Simulation summary

* TaAu₅(010) surface in Amm2, No. 38, 8.4 Å thick film: BEEF-vdW (remark: doubtful: the cells may differ in a second way, such as a distortion that only some of them made, so their differences needn't come from the stated change) density of states within about 0.2 eV of the Fermi energy 0.488 states/eV per atom
* CdO, thin film exposing the (101̄0) face, with a thickness of about 13 Å: r²SCAN VBM depth below vacuum 5.7 eV
* ZrAuAl₂(100) surface in Cmcm, No. 63, 10.2 Å thick film: LDA workfunction 4.6 eV
* Sn₄Ge₃Si₅ in Pmm2, No. 25, neutral V_Ge center (site 2 of 3), relative to the pure elements, supercell of 24 atoms: r²SCAN formation energy 1.4 eV
* MgRh₂Ni in I4̄m2, No. 119, neutral Mg_Rh center (site 1 of 2), relative to the pure elements, supercell of 32 atoms: MACE-MPA-0 (machine-learned potential) formation energy -0.2 eV
* Hf₃S₂SeTe₃ in Cm, No. 8, free-standing 2D crystal, 2 layers thick: rVV10 workfunction 4.9 eV
* CaMg5La4 in P4/mmm: r²SCAN ΔH_f -0.1 eV atom⁻¹
* Ta₂PdSe₆ in C2/m, No. 12, neutral V_Pd center, 45-atom host supercell: r²SCAN density of states within about 0.4 eV of the Fermi energy 0.246 states/eV per atom